Calculated properties

According to TASK on r²SCAN geometries, In2O3 (Ia-3) with Cl on 2.08% of the O sites (9.5×10²⁰ cm⁻³) (periodic array of neutral dopants, at the undoped r2SCAN lattice, no spin-orbit coupling) (remark: not checked against measurements) has an electron–dopant scattering potential (rms matrix element × cell volume) for states 0.62 Å⁻¹ apart and 1.21 eV from the band edge of 19 eV Å³.
According to rev-vdW-DF2, a stack of MoS2, MoS2 and WS2 (bottom to top) in AbA BaB CbC stacking (stacking written from the bottom layer up, anion sites capitalized, lattice mismatch fully accommodated by strain) (remark: not checked against measurements) has an in-plane lattice constant of 3.166 Å, an Eb per interface of 22.69 meV Å⁻², a dipole potential step (upper vacuum relative to lower vacuum) of 98.1 mV and an out-of-plane 2D polarization (positive upward) of 0.869 pC/m.
At the transition-state theory on RPBE with PBEsol's prefactor level, a single Ir atom adsorbed at the B step edge (triangular microfacet) of Ru(0001) (remark: the same calculation in r2SCAN+rVV10 missed its lab check on barriers) shows a per-path rate constant for hopping along the foot of the step at 25 °C of 0.56 s⁻¹, a per-path rate constant for hopping along the foot of the step at 100 °C of 170 s⁻¹, a per-path rate constant for hopping along the foot of the step at 250 °C of 110000 s⁻¹ and a per-path rate constant for hopping along the foot of the step at 400 °C of 4.1e+06 s⁻¹.
At the r²SCAN+rVV10 level, the reaction O-H* + hexyne → O-(hexyne·H)* (hexyne = 3-hexyne) on amorphous HfO2 film surface with an areal OH density of 6.7/nm² (A = 1.19 nm² per cell) (remark: this method missed its lab check on barriers; a lower path may exist; one patch of a glass that a learned potential made) shows an activation barrier from the adsorbed state of 1.72 eV and a saddle-point energy relative to the isolated reactants of 0.77 eV.
According to transition-state theory on RPBE, a lone Ta adatom on TiN(111) with O filling all the sites that the next N layer would occupy (remark: the same calculation in r2SCAN+rVV10 missed its lab check on barriers; an idealized termination; the prefactor is assumed, and may be tenfold off) has a hopping rate per path in the easiest direction at 25 °C of 3.3e-05 s⁻¹, a hopping rate per path in the easiest direction at 100 °C of 0.12 s⁻¹, a hopping rate per path in the easiest direction at 250 °C of 1600 s⁻¹ and a hopping rate per path in the easiest direction at 400 °C of 310000 s⁻¹.
At the transition-state theory on r²SCAN+rVV10 level, the reaction [C2H3O2]* + MoCl5 → Cl* + [C2H3O2]MoCl4* at a full inhibitor layer of acetic acid (bound by AcOH → C2H3O2* + ½ H2; 6.8 per nm²) on clean (0001) surface of cobalt (supercell area 1.47 nm², p_gas = 10 Pa) (remark: not checked against measurements; a chelated product may be lower; a product has no bond to the surface, and might desorb; an unconfirmed saddle; each molecule is taken to wait as the bound ion; the adsorbed precursor is ionized, so this holds only at about one per cell; the product can fall back, so it assumes a further step that takes 1 s; with estimated vibrations) shows a log10 of net reaction events per site per second at 250 °C, disregarding competing reactions of -5.9, a log10 of net reaction events per site per second at 400 °C, disregarding competing reactions of -2.5 and a log10 of net reaction events per site per second at 550 °C, disregarding competing reactions of -3.5.
At the detailed balance with unit sticking on r²SCAN+rVV10//rev-vdW-DF2 level, Ni(EtCp)2 adsorbed on Ni-terminated δ-Ni2Si(100) (axes b < a < c) (remark: the same calculation in rev-vdW-DF2 missed its lab check on binding energies) shows a log10 k_des (s⁻¹) at 200 °C of -1.2, a log10 k_des (s⁻¹) at 300 °C of 2.4 and a log10 k_des (s⁻¹) at 400 °C of 5.0.
At the B2GP-PLYP-D3(BJ)//ωB97X-D3(BJ) level, dissociative electron ionisation of an isolated IrCl3(OH) molecule into IrCl2(OH)⁺, atomic chlorine and 2 outgoing electrons (remark: not checked against measurements) shows a thermodynamic threshold (T = 0 K) of 11.33 eV.
According to r²SCAN-D4//PBE0-D3(BJ), the gas-phase reaction RhCp(CO)(NMe3) → RhCp(CO) + NMe3 (remark: not checked against measurements; the program warned about an electronic state; a ground state's spin is unsure) has a bond strength as the dissociation enthalpy at T = 298 K of 142.9 kJ/mol.
At the optB88-vdW//rev-vdW-DF2 level, the surface reaction SiH3SiHSiH3(a) → SiH3SiH(a) + SiH3(a) on Si-terminated MnP-structured RhSi(011) (axes b < a < c) (remark: the same calculation in rev-vdW-DF2 missed its lab check; an adsorbate has partly split) shows an activation energy (Ea) relative to the adsorbed reactant state of 0.46 eV.
According to r2SCAN, hydrogen at an interstitial site in zincblende zinc monosulfide (space group F-43m) (most favourable atomic arrangement for each defect charge) (remark: not checked against measurements) has a (1+/1-) thermodynamic transition level above the valence band edge of 1.70 eV, a pressure coefficient of the energy separation from the VBM up to the (+1/-1) level of -32 meV/GPa and a rate of change with pressure of EC − ET for the (+1/-1) level of 91 meV/GPa.
At the DLPNO-CCSD(T)/CBS//B3LYP-D4 plus ωB97M-V/SMD solvation level, the aqueous cleavage of the Si-O bond of Si(OH)2-O in the ring Si(OH)2O(Si(OH)2O) (a cluster model of strained SiO2) by F⁻ (associative attack at 1 molar etchant, with 3 more water molecules included explicitly) (remark: this method missed its lab check) shows a complexation free energy at 25 °C (reactant complex minus separated reactants) of 4.3 kJ/mol, a ΔG_TS1 relative to the sum of the isolated reactants (Si–F bond making, T = 25 °C) of 26.6 kJ/mol, a Gibbs energy of the addition intermediate at 25 °C measured from the isolated reactants of -40.8 kJ/mol, a G_rel(TS2) at 25 °C (Si–O bond rupture, isolated reactants = 0) of -32.7 kJ/mol and a G(product complex) − G(separated reactants) at 25 °C of -72.2 kJ/mol.